Calculated properties

[r²SCAN] 4H-SiC, pair made of O in an interstitial position and a substitutional Cl impurity at the C site, 4H phase, q = -1, C lattice site with 4 C–Si distances of 1.89 Å: Si Bader charge (mean of 2 atoms, 1.8 Å from defect centre) = 2.79 e, Bader atomic charge at a single Si site (distance to defect centre: 2.6 Å) = 2.74 e, C Bader charge (mean of 4 atoms, 2.9 Å from defect centre) = -2.72 e, Bader atomic charge at a single Si site (distance to defect centre: 2.9 Å) = 2.69 e, Bader atomic charge at a single Si site (distance to defect centre: 3.0 Å) = 2.78 e, Bader atomic charge at a single Si site (distance to defect centre: 3.1 Å) = 2.05 e
[r²SCAN on r²SCAN+rVV10 geometries] (2×1)-reconstructed Si(100) surface with one Si–NH2 and one Si–H per dimer, all Si–NH2 on the same side of the row, Si atom (bonded to 4 F, and to N of the surface) of intact adsorbed SiF4, areal coverage of 0.85 per square nanometer: Bader charge on Si in the ground state = 3.26 e, Bader charge of Si with the core hole (hole charge included) = 3.46 e, number of electrons gained by the adsorbate on core-hole formation from Bader analysis, which overestimates the charge transfer = 0.31